[PBEsol ΔSCF on r2SCAN+rVV10 geometries] bare Ru(0001), surface Ru atom (bonded to 9 Ru, and to Ga and Cl of the adsorbate; 0.1 Å above the adsorbate-free surface's top heavy atom; one of 3 alike) beside intact adsorbed GaCl3, coverage 0.99 per nm² (remark: its lab check passed, but had no case like this; at best metastable, as a reacted form is lower): core-level Ru 3d5/2 binding energy (from the Fermi level, calibrated to one measured line) = 279.70 eV, core-level Ru 3d5/2 binding-energy shift (relative to the substrate's own line) = -0.30 eV